First-principles data

r2SCAN on HSE06 geometries predicts that substitutional phosphorus on the silicon site (P_Si) in Si2N2O [Cmc2_1] (charge 0, spin 1/2, about C1 symmetry, nucleus: Si with 1 O at 1.62 Å and 3 N at 1.71 to 1.73 Å, 3.02 Å from the atom with the most spin) (remark: this charge is never the stable one) has a net spin on the atom (in its Voronoi cell) of 0.013 electrons.